First-principles data

At the DFT-PBEsol level, the (100) face of NiFe (#129) (4.9-Å-thick slab) shows a density of states N(E) averaged over approximately EF ± 0.2 eV of 1.389 states/eV per atom and a largest on-site spin moment of 2.763 μ_B.
According to DFT-HSE06, KRb3Li4Te4 (#107) has an average electron effective mass of 0.25 m_e.
At the DFT-r2SCAN level, the (10-10) surface of CoIn6Bi2 (P-62m) (20.7 Å film) (remark: doubtful: the cells may differ in a second way, such as a distortion that only some of them made, so their differences needn't come from the stated change) shows a distance between the top and bottom atomic planes of the slab of 17.77 Å.
According to DFT-HSE06, CaZnGe (#194) has a density of states N(E) averaged over approximately EF ± 0.4 eV of 0.183 states/eV per atom.
According to rev-vdW-DF2, the (11-20) face of HfZrAsP (#164) (7.4-Å-thick slab) has a work function φ of 4.31 eV.
According to DFT-PBEsol, Ti2TaMo3 (#156) has an atomic volume of 15.8 Å³/atom.
At the rVV10 level, a two-dimensional crystal of ordered GaSe0.25S0.75 (#12) (2-layer) shows an IP of 5.88 eV.
At the DFT-r2SCAN level, the (100) surface of CeCoGe3 (I4mm) (6.4 Å film) (remark: doubtful: the cell isn't fully relaxed) shows a computed bandgap of 0.00 eV. In the lab, bulk CeCoGe3 (BaNiSn3 type, I4mm) shows a band gap of 0 eV (a metal, no gap).
At the DFT-r2SCAN level, HfNb5C4 (#12) shows a density of states N(E) averaged over approximately EF ± 0.2 eV of 0.374 states/eV per atom.
According to MACE-MPA-0 (machine-learned potential), Y4CoCuS2 (Pm) has an enthalpy of mixing ΔH_mix from the Cmcm end members Y2CuS and Y2CoS of 4.149 meV/atom.
At the PET-OMat-S (machine-learned potential) level, Cu4ScInAl2S4Se4 (#5) shows a shear modulus (VRH average) of 23.55 GPa, a VRH-averaged elastic modulus E of 63.17 GPa, a maximum zone-centre phonon frequency ω_max of the modelled cell of 395.5 cm-1, a ν (Hill average) of 0.341, a polycrystalline P-wave velocity of 4.731 km s⁻¹ and a transverse elastic wave velocity in the polycrystal of 2.323 km s⁻¹.
According to DFT-HSE06, Cu4Cd2SnSiS2Se6 (#8) has a computed bandgap of 1.17 eV.
At the DFT-r2SCAN level, InGa3Al3Sb7 (#1) shows a cell parameter a of 4.395 Å, a lattice constant b of 6.202 Å and a c lattice constant of 15.84 Å.
At the SevenNet-0 (machine-learned potential) level, MgAuO2 (Cmmm) shows an E_f of -1.39 eV/atom.
At the DFT-r2SCAN level, YCoSb2 (#129) shows an E_f of -0.65 eV/atom.
According to DFT (LDA), a neutral Cd vacancy in CdHgZn2S4 (I-4) (32-atom cell, from the pure elements) (remark: doubtful: it includes the strain energy of another functional's geometry) has a defect formation enthalpy ΔHf of 4.06 eV.